{"compound": "monoclinic MoTaCa2O6", "space_group": "P21/c", "method": "r2SCAN", "E_form [eV atom⁻¹]": -2.97}
{"compound": "monoclinic WSc2C2", "space_group": "C2/m", "method": "PBEsol", "E_form [eV atom⁻¹]": -0.52}
{"compound": "FeN", "space_group": "F-43m", "method": "r2SCAN", "E_form [eV atom⁻¹]": -0.16}
{"compound": "rhombohedral WSc6O12", "space_group": "R-3", "method": "r2SCAN", "E_form [eV atom⁻¹]": -3.56, "experiment": "formation enthalpy -6577.2 kJ/mol"}
{"compound": "orthorhombic CoMn2Ge", "space_group": "Imm2", "method": "r2SCAN", "E_form [eV atom⁻¹]": -0.14}
{"compound": "Lu5Se4", "space_group": "R-3m", "method": "r2SCAN", "E_form [eV atom⁻¹]": -1.55}
{"compound": "MgSc2S4", "space_group": "Fd-3m", "method": "r2SCAN+rVV10", "E_form [eV atom⁻¹]": -2.07}
{"compound": "monoclinic TaAuBa2O6", "space_group": "P21/m", "method": "r2SCAN", "E_form [eV atom⁻¹]": -2.48}